Computed values

At the TASK level, LiPdIn2 in Fm-3m (remark: not checked against measurements) shows a Fermi surface area summed over both spins of 26.4 Å⁻², a mean Fermi velocity of 12.8 ×10⁵ m/s and a density of states at the Fermi level of 0.254 states/(eV atom).
According to LAK, θ-tantalum nitride in P-6m2, no. 187 (remark: not checked against measurements) has a Fermi surface area summed over both spins of 1.04 Å⁻², a mean Fermi velocity of 4.67 ×10⁵ m/s and a density of states at the Fermi level of 0.0226 states/(eV atom).
According to HSE06, B19 MoIr in Pmma, no. 51 (remark: not checked against measurements) has a Fermi surface area summed over both spins of 43.9 Å⁻², a mean Fermi velocity of 7.84 ×10⁵ m/s and a density of states at the Fermi level of 0.545 states/(eV atom).
At the LAK level, lead (Pb) in Fm-3m, no. 225 (remark: not checked against measurements; the lattice has imaginary phonons at 295 K in one or more functionals) shows a Fermi surface area summed over both spins of 36.9 Å⁻², a mean Fermi velocity of 14.8 ×10⁵ m/s and a density of states at the Fermi level of 0.493 states/(eV atom).
According to LAK, ZrNi2Al5 in I4/mmm, no. 139 (remark: not checked against measurements) has a Fermi surface area summed over both spins of 18.1 Å⁻², a mean Fermi velocity of 5.90 ×10⁵ m/s and a density of states at the Fermi level of 0.290 states/(eV atom).
At the r2SCAN (VASP) level, B2 ruthenium aluminide in Pm-3m, no. 221 (remark: not checked against measurements) shows a Fermi surface area summed over both spins of 54.8 Å⁻², a mean Fermi velocity of 7.31 ×10⁵ m/s and a density of states at the Fermi level of 0.777 states/(eV atom).
At the LAK level, Ni2ZrAl in Fm-3m, no. 225 (remark: not checked against measurements; the lattice has imaginary phonons at 295 K in one or more functionals) shows a Fermi surface area summed over both spins of 31.4 Å⁻², a mean Fermi velocity of 3.77 ×10⁵ m/s and a density of states at the Fermi level of 0.785 states/(eV atom).
At the TASK level, Ti5Si3 in P63/mcm (remark: not checked against measurements) shows a Fermi surface area summed over both spins of 13.8 Å⁻², a mean Fermi velocity of 3.18 ×10⁵ m/s and a density of states at the Fermi level of 0.428 states/(eV atom).
At the r2SCAN + spin-orbit coupling level, beta-MgPd3 (remark: not checked against measurements) shows a Fermi surface area summed over both spins of 36.2 Å⁻², a mean Fermi velocity of 5.89 ×10⁵ m/s and a density of states at the Fermi level of 0.904 states/(eV atom).
According to PBEsol, aluminum diboride (AlB2) in P6/mmm, no. 191 (remark: not checked against measurements) has a Fermi surface area summed over both spins of 34.1 Å⁻², a mean Fermi velocity of 15.1 ×10⁵ m/s and a density of states at the Fermi level of 0.125 states/(eV atom).
According to r2SCAN, LiCu2Si in Fm-3m, no. 225 (remark: not checked against measurements) has a Fermi surface area summed over both spins of 33.5 Å⁻², a mean Fermi velocity of 11.2 ×10⁵ m/s and a density of states at the Fermi level of 0.216 states/(eV atom).
According to HSE06, δ-Ni2Al3 in P-3m1, no. 164 (remark: not checked against measurements) has a Fermi surface area summed over both spins of 22.6 Å⁻², a mean Fermi velocity of 10.1 ×10⁵ m/s and a density of states at the Fermi level of 0.209 states/(eV atom).
According to r2SCAN, L1₂-ordered Pt3Ag (remark: not checked against measurements) has a Fermi surface area summed over both spins of 43.8 Å⁻², a mean Fermi velocity of 6.13 ×10⁵ m/s and a density of states at the Fermi level of 0.867 states/(eV atom).
At the HSE06 level, LaPd in Cmcm, no. 63 (remark: not checked against measurements) shows a Fermi surface area summed over both spins of 23.7 Å⁻², a mean Fermi velocity of 6.70 ×10⁵ m/s and a density of states at the Fermi level of 0.576 states/(eV atom).
At the HSE06 level, TiNiSi-type ScRuSi (remark: not checked against measurements) shows a Fermi surface area summed over both spins of 21.9 Å⁻², a mean Fermi velocity of 3.52 ×10⁵ m/s and a density of states at the Fermi level of 0.700 states/(eV atom).
At the TASK level, Ni2Ga3 in P-3m1 (remark: not checked against measurements) shows a Fermi surface area summed over both spins of 22.7 Å⁻², a mean Fermi velocity of 8.89 ×10⁵ m/s and a density of states at the Fermi level of 0.245 states/(eV atom).
According to TASK, MgAg2In in Fm-3m, no. 225 (remark: not checked against measurements; the lattice has imaginary phonons at 295 K in one or more functionals) has a Fermi surface area summed over both spins of 25.1 Å⁻², a mean Fermi velocity of 15.5 ×10⁵ m/s and a density of states at the Fermi level of 0.191 states/(eV atom).
According to r2SCAN, FeB-type titanium monoboride (remark: not checked against measurements) has a Fermi surface area summed over both spins of 29.1 Å⁻², a mean Fermi velocity of 4.30 ×10⁵ m/s and a density of states at the Fermi level of 0.455 states/(eV atom).
At the TASK level, Hf2Pd2In in P4/mbm (remark: not checked against measurements; the lattice has imaginary phonons at 295 K in one or more functionals) shows a Fermi surface area summed over both spins of 18.4 Å⁻², a mean Fermi velocity of 5.81 ×10⁵ m/s and a density of states at the Fermi level of 0.432 states/(eV atom).
At the LAK level, SrAg2Si2 in I4/mmm (remark: not checked against measurements) shows a Fermi surface area summed over both spins of 19.8 Å⁻², a mean Fermi velocity of 8.94 ×10⁵ m/s and a density of states at the Fermi level of 0.280 states/(eV atom).
At the RPBE level, LiNi2Si in Fm-3m, no. 225 (remark: not checked against measurements) shows a Fermi surface area summed over both spins of 46.7 Å⁻², a mean Fermi velocity of 5.85 ×10⁵ m/s and a density of states at the Fermi level of 0.591 states/(eV atom).
According to r2SCAN, Li2RhAl in F-43m, no. 216 (remark: not checked against measurements) has a Fermi surface area summed over both spins of 31.8 Å⁻², a mean Fermi velocity of 8.84 ×10⁵ m/s and a density of states at the Fermi level of 0.302 states/(eV atom).
At the PBEsol level, Au2Be in I4/mmm, no. 139 (remark: not checked against measurements) shows a Fermi surface area summed over both spins of 35.4 Å⁻², a mean Fermi velocity of 12.8 ×10⁵ m/s and a density of states at the Fermi level of 0.244 states/(eV atom).
According to RPBE, gold (Au) in Fm-3m, no. 225 (remark: not checked against measurements) has a Fermi surface area summed over both spins of 34.7 Å⁻², a mean Fermi velocity of 13.5 ×10⁵ m/s and a density of states at the Fermi level of 0.296 states/(eV atom).
At the RPBE level, Ca2MgPt2 in Immm, no. 71 (remark: not checked against measurements) shows a Fermi surface area summed over both spins of 20.0 Å⁻², a mean Fermi velocity of 7.25 ×10⁵ m/s and a density of states at the Fermi level of 0.438 states/(eV atom).
According to TASK, rock-salt tin monophosphide (remark: not checked against measurements) has a Fermi surface area summed over both spins of 32.8 Å⁻², a mean Fermi velocity of 15.1 ×10⁵ m/s and a density of states at the Fermi level of 0.289 states/(eV atom).
According to r2SCAN, Sm-type lithium metal (remark: not checked against measurements) has a Fermi surface area summed over both spins of 31.2 Å⁻², a mean Fermi velocity of 9.16 ×10⁵ m/s and a density of states at the Fermi level of 0.472 states/(eV atom).
At the PBEsol level, CaCu2Si2 in I4/mmm, no. 139 (remark: not checked against measurements) shows a Fermi surface area summed over both spins of 25.4 Å⁻², a mean Fermi velocity of 8.53 ×10⁵ m/s and a density of states at the Fermi level of 0.298 states/(eV atom).
According to LAK, Y2Rh3Ge in R-3m, no. 166 (remark: not checked against measurements) has a Fermi surface area summed over both spins of 22.5 Å⁻², a mean Fermi velocity of 5.23 ×10⁵ m/s and a density of states at the Fermi level of 0.519 states/(eV atom).
At the HSE06 level, Ni3Si in Pm-3m (remark: not checked against measurements; this method has a lower state, which isn't used) shows a Fermi surface area summed over both spins of 9.37 Å⁻², a mean Fermi velocity of 2.34 ×10⁵ m/s and a density of states at the Fermi level of 0.348 states/(eV atom).
According to TASK, B2 MgAg in Pm-3m (remark: not checked against measurements) has a Fermi surface area summed over both spins of 32.5 Å⁻², a mean Fermi velocity of 14.9 ×10⁵ m/s and a density of states at the Fermi level of 0.251 states/(eV atom).
According to RPBE, bcc tantalum (remark: not checked against measurements) has a Fermi surface area summed over both spins of 69.7 Å⁻², a mean Fermi velocity of 6.49 ×10⁵ m/s and a density of states at the Fermi level of 1.34 states/(eV atom).